First-principles data

orthorhombic Ga3AlAsSb3 (space group Pmm2)
functional: DFT (LDA)
compression modulus: 60 GPa

rhombohedral B7NP6 (space group R3)
functional: DFT-PBEsol
compression modulus: 186 GPa

Mg5SSe4 (space group I4/mmm)
functional: MACE-MPA-0 (machine-learned potential)
compression modulus: 63 GPa

monoclinic In3GaTe10 (space group Cm)
functional: rVV10
compression modulus: 21 GPa

orthorhombic MgSiAsP (space group I212121)
functional: DFT-PBEsol
compression modulus: 68 GPa

Ta3Mo3Ge2Si (space group P-62m)
functional: SevenNet-0 (machine-learned potential)
compression modulus: 178 GPa

tetragonal Ca2H2BrI (space group P4mm)
functional: PBEsol+D3(BJ)
remark: doubtful: it relaxed to a cell whose proportions differ from the given one's by over 8%
compression modulus: 41 GPa

orthorhombic Ta2PtPd (space group Cmmm)
functional: PET-OMat-S (machine-learned potential)
compression modulus: 219 GPa

PSeCl (space group P3m1)
functional: DFT (LDA)
compression modulus: 38 GPa

trigonal AgAuAl2O4 (space group P-3m1), SL with (m, n) = (2, 2)
functional: DFT-PBEsol
compression modulus: 181 GPa

rhombohedral Sn5Ge2Si3 (space group R3m)
functional: DFT-PBEsol
compression modulus: 53 GPa

orthorhombic La3YAs4 (space group Cmmm)
functional: DFT-PBEsol
compression modulus: 73 GPa

tetragonal Na2BaP2 (space group I4/mmm)
functional: PET-MAD-S 1.6 (machine-learned potential)
compression modulus: 38 GPa

orthorhombic TiZnNi6 (space group Cmmm)
functional: DFT-PBEsol
compression modulus: 205 GPa

rhombohedral MgRh5 (space group R32)
functional: DFT-HSE06
compression modulus: 228 GPa

Na2ZnSnSe3S (space group Cm)
functional: PET-OMat-S (machine-learned potential)
compression modulus: 32 GPa

AlZrTa (space group Cmme)
functional: DFT-PBEsol
compression modulus: 122 GPa

orthorhombic Al2TaNbO8 (space group Imm2)
functional: PBEsol0+SOC
compression modulus: 246 GPa

HfTaV2C4 (space group Cmmm)
functional: DFT-PBEsol
compression modulus: 297 GPa

HfTa2WC4 (space group Pmm2)
functional: PET-OMAD-S (machine-learned potential)
compression modulus: 296 GPa

Cd6Te5Se (space group Cm)
functional: DFT-PBEsol
compression modulus: 42 GPa

monoclinic BaLaBS4 (space group C2/m)
functional: DFT-PBEsol
compression modulus: 47 GPa

orthorhombic IrPt2Ag (space group Pmmm)
functional: vdW-DF-cx
compression modulus: 238 GPa

rhombohedral HgPbCl6 (space group R-3)
functional: DFT-PBEsol
compression modulus: 19 GPa

Zr3CoNi2Zn3 (space group P-62m)
functional: DFT-PBEsol
compression modulus: 148 GPa

cubic PtZnIn (space group F-43m)
functional: PET-OMAD-S (machine-learned potential)
compression modulus: 102 GPa

Hf4CoAl (space group I422)
functional: DFT-r2SCAN
compression modulus: 128 GPa

monoclinic Li2NaInI4 (space group P2/m)
functional: PET-MAD-S 1.6 (machine-learned potential)
compression modulus: 18 GPa

CdZn4O5 (space group C2/m)
functional: DFT-PBEsol
compression modulus: 170 GPa

RbSc2Br7 (space group Cmmm)
functional: PET-MAD-S 1.6 (machine-learned potential)
compression modulus: 32 GPa

Li4H2O2BrCl (space group Pm)
functional: DFT-PBEsol
compression modulus: 35 GPa

tetragonal La6Sn3O2 (space group I4/mmm)
functional: MACE-MPA-0 (machine-learned potential)
compression modulus: 51 GPa